First-principles data

| crystal | space group | case | functional | result |
|---|---|---|---|---|
| Y2AgCd | P4/mmm | - | DFT-PBEsol | volume 24 Å³ per atom |
| ScAl6GaN8 | P3m1 | - | DFT-HSE06 | computed smallest direct gap 4.372 eV |
| LaCr2Si2 | I4/mmm | -0.8% uniaxial strain along [110] | PBEsol+DMFT | largest lasting moment of a d shell in the paramagnet 2.281 μB; largest instantaneous moment of a d shell 2.934 μB |
| SbSc<sub>4</sub>Te<sub>4</sub> | C2/m | ε_[001] = +2%, uniaxial | DFT-HSE06 | computed band gap 0.0 eV |